Computed values

We ran r2SCAN+rVV10 on the band of the bend of OH bonded to Si (mixed with the Si-O stretch of OH bonded to Si; the 3rd highest in wavenumber of 3 such; 2 modes per cell) at the reacting site before the step O-H* + SiH3(NiPr2) → O-SiH3* + HNiPr2 on amorphous SiO2 with 4.1 OH per nm² (1.5 nm² cell) (remark: one small patch, and a learned potential made the glass; less sure, as it couples to atoms that were held) and found that its share of the named motion in the band is 62 %.